{"compound": "unsupported 3-cation-layer HfO₂ (011) slab cleaved from the monoclinic P21/c phase", "system": "bare surfaces", "method": "PBEsol on r2SCAN+rVV10 geometries", "remark": "not checked against measurements", "surface energy (mean of both faces) [J/m2]": 1.7, "energy relative to the bulk monoclinic (P21/c) phase [meV per cation]": 1350.4, "magnitude of the difference between its faces' vacuum levels [eV]": 0.60}
{"compound": "α-cristobalite SiO2(101) with 4.9 single silanols per nm²", "system": "band of the scissor of CH2 bonded to two C (mixed with the antisymmetric deformation of CH3 bonded to O; antisymmetric deformation of CH3 bonded to C; 2 modes per cell) at the reacting site after the step O-H* + Si(nPr)(OMe)3 → O-Si(nPr)(OMe)2* + MeOH, 1.6 nm² cell", "method": "rev-vdW-DF2", "remark": "not checked against measurements; the product may have lower forms", "infrared intensity (per cell, field normal to the surface) [km/mol]": 0.8}
{"compound": "clean Rh(111)", "system": "C atom (bonded to 2 H, O and C; one of 4 alike) of intact adsorbed Si(OEt)4, 1.01 nm⁻² coverage", "method": "r2SCAN ΔSCF on r2SCAN+rVV10 geometries", "remark": "not checked against measurements", "initial-state part of the C 1s shift (relative to C bonded to 2 H, O and C in gaseous Si(OEt)4, after adding the adsorbate-free surface's work function) [eV]": 2.09}
{"compound": "amorphous InGaZnO₄ (a-InGaZnO₄)", "system": "O atom (bonded to 1 In, 1 Ga and 1 Zn; 3.60 Å from the defect) at interstitial H (charge -1; as a hydroxyl; nearest metals Zn at 2.3 Å, Ga at 2.5 Å, Zn at 2.8 Å, Ga at 2.9 Å and Ga at 3.2 Å)", "method": "HSE06 on r2SCAN geometries", "remark": "such values missed their lab check; a learned potential made the glass; it may ionize in a larger cell; metals trap two of the electrons, and in HSE06 such forms are almost never as stable as charge +1; includes a lasting rearrangement of the glass", "quadrupole coupling C_Q of ¹⁷O [MHz]": -3.45}
{"compound": "clean Ru(0001)", "system": "reaction Ru(tmm)(CO)3 → Ru(tmm)(CO)2* + CO* (Ru(tmm)(CO)3 = tricarbonyl(trimethylenemethane)ruthenium) at a full inhibitor layer of trichloro(propyl)silane (bound by Si(nPr)Cl3 → SiC3H7Cl* + 2 Cl*; 1.3 per nm²), less one molecule per cell,, 1.57 nm² supercell", "method": "r2SCAN+rVV10", "remark": "the inhibitors move aside, over an unknown barrier", "Bader charge of the reacting C atom at the transition state [e]": 0.78}
{"compound": "initially clean Si(100)-p(2×2) with buckled dimers after adsorption of 3.4 Cl atoms per nm²", "system": "removal of one surface atom as SiCl2(g), 1.18 nm² surface cell", "method": "rev-vdW-DF2//r2SCAN+rVV10", "remark": "not checked against measurements; an upper bound", "removal energy (at the easiest site found, with any ligands taken from the surface) [eV]": 4.67}
{"compound": "an isolated pair of neutral Be and W atoms", "system": "lowest electronic state found, relative to the separate atoms", "method": "scalar-relativistic Hartree-Fock", "remark": "not checked against measurements", "interaction energy (0.15 Å apart) [eV]": 8737.4, "interaction energy (0.2 Å apart) [eV]": 4814.1, "interaction energy (0.25 Å apart) [eV]": 2922.0, "interaction energy (0.3 Å apart) [eV]": 1908.1, "interaction energy (0.35 Å apart) [eV]": 1302.8, "interaction energy (0.4 Å apart) [eV]": 912.8}
{"compound": "a vacancy of P beside a vacancy of P in the same plane in free-standing monolayer phosphorene", "method": "r2SCAN+rVV10", "remark": "depends on the cell's size; not checked against measurements", "binding energy (positive if they attract) (between neutral defects) [eV]": 1.99}
{"compound": "wurtzite AlN", "space_group": "P63mc", "system": "Ru on Al's site, net spin 1 μB at charge +2 and 0 μB at charge +1", "method": "r2SCAN + one-dimensional multiphonon theory with HSE06 coupling", "remark": "other routes probably dominate; such values missed their lab check badly, and real capture can be far faster", "direct multiphonon capture cross-section at 300 K (hole capture at charge +1) [cm²]": 3.9e-22}
{"compound": "a 4-layer stack of WS2 in AbA BcB AbA BcB stacking", "system": "sites lettered from the bottom, anions in capitals, in an applied vertical field D/ε0, positive upward, atoms held fixed, steps are vacuum above minus below, without the applied field's own drop", "method": "rev-vdW-DF2", "remark": "not checked against measurements", "electrostatic potential step at 2 V/nm [mV]": 4098.8}
{"compound": "β-Si₃N₄(0001) with NH₂ and NH coverages of 6.0 and 6.0 nm⁻²", "system": "band of the C-H stretch of CH3 bonded to N (the highest in wavenumber of 3 such; one mode per cell) at the reacting site after the step N-H* + HfCp(NMe2)3 → N-Hf(C5H5)(NMe2)2* + HNMe2, cell area 1.5 nm²", "method": "PBEsol", "remark": "such values missed their lab check in r2SCAN+rVV10; the product may have lower forms", "harmonic wavenumber [cm-1]": 3066}
{"compound": "the gas-phase reaction GeHF3 → GeHF2 + F", "method": "a collision-limit estimate on ωB97M(2)//PBE0-D3(BJ)", "remark": "not checked against measurements", "log10 of an upper bound on the high-pressure rate constant in s⁻¹ (200 °C)": -41.2, "log10 of an upper bound on the high-pressure rate constant in s⁻¹ (300 °C)": -30.9, "log10 of an upper bound on the high-pressure rate constant in s⁻¹ (400 °C)": -23.7}